First-principles data

Calculations on an extra Br atom in amorphous TiSi (in one cell, at the highest saddle of the easiest endless path, with nearby atoms Ti 2.42, Ti 2.52, Ti 2.55, Si 2.56, Ti 2.56, Si 2.77, Ti 2.77 Å away, without zero-point energy) with PBEsol on rescaled r2SCAN geometries (remark: not checked against measurements; an unconverged hop may be higher; the chain of hops may not join up in DFT; for H in metallic glasses such barriers are mostly above the measured ones; a learned potential made the glass) yield an activation energy for permeation per atom relative to Br2 gas of 2.54 eV.

With PBEsol on rescaled r2SCAN geometries, we obtain for one additional He atom incorporated in an amorphous Ti37Al27C36 matrix (in one cell, at the highest saddle of the easiest endless path, with nearby atoms Al 2.14, Al 2.15, Al 2.20, C 2.24, C 2.35, Ti 2.51, Ti 2.53, Ti 2.95, Ti 3.17, Ti 3.20 Å away, without zero-point energy) (remark: not checked against measurements; a cell of the glass isn't fully settled; the settled glass's own saddles weren't calculated, which makes the barrier unsure; for H in metallic glasses such barriers are mostly above the measured ones; a learned potential made the glass) an activation energy of permeability per atom relative to He gas of 2.56 eV.

With PBEsol on rescaled r2SCAN geometries, we obtain for one additional S atom incorporated in an amorphous W2N matrix (no ZPVE, mean of per-cell values) (remark: not checked against measurements; the glass itself settled at a saddle, which makes this unsure; a cell of the glass isn't fully settled; the settled glass's own saddles weren't calculated, which makes the barrier unsure; an unconverged hop may be higher; leaves out a cell with no converged saddle; for H in metallic glasses such barriers are mostly above the measured ones; a learned potential made the glass) an Ea,perm (per atom, vs. triplet S2 gas) of 1.65 eV.

With PBEsol on rescaled r2SCAN geometries, we obtain for an extra C atom in amorphous Ru72B28 (in one cell, at the highest saddle of the easiest endless path, with nearby atoms Ru 1.89, Ru 1.90, Ru 2.05, Ru 2.13, Ru 2.31 Å away, without zero-point energy) (remark: not checked against measurements; for H in metallic glasses such barriers are mostly above the measured ones; a learned potential made the glass) an activation energy for permeation per atom, referenced to carbon in diamond of 1.82 eV and a diffusivity activation energy (Ea) of 1.67 eV.

Calculations on one additional Ar atom incorporated in an amorphous Ti37Al27C36 matrix (in one cell, at the highest saddle of the easiest endless path, with nearby atoms Ti 2.30, C 2.48, Al 2.56, Ti 2.63 Å away, without zero-point energy) with RPBE on rescaled r2SCAN geometries (remark: not checked against measurements; a saddle's energy may be too low, if the glass itself settled; an unconverged hop may be higher; for H in metallic glasses such barriers are mostly above the measured ones; a learned potential made the glass) yield an activation energy of permeability per atom relative to Ar gas of 6.76 eV.

Calculations on one additional Cl atom incorporated in an amorphous TiN matrix (in one cell, at the highest saddle of the easiest endless path, with nearby atoms Ti 2.23, Ti 2.39, Ti 2.46, Ti 2.54, N 2.55, Ti 2.66, Ti 2.76 Å away, without zero-point energy) with RPBE on rescaled r2SCAN geometries (remark: not checked against measurements; one hop may have a higher saddle; the chain of hops may not join up in DFT; for H in metallic glasses such barriers are mostly above the measured ones; a learned potential made the glass) yield an activation energy for permeation per atom relative to Cl2 gas of 2.76 eV.

Calculations on an extra C atom in amorphous TiN (in one cell, at the highest saddle of the easiest endless path, with nearby atoms N 1.44, Ti 2.00, Ti 2.08, Ti 2.24, Ti 2.26, Ti 2.35 Å away, without zero-point energy) with r²SCAN (remark: not checked against measurements; for H in metallic glasses such barriers are mostly above the measured ones; a learned potential made the glass) yield an activation energy for permeation per atom, referenced to carbon in diamond of 3.28 eV.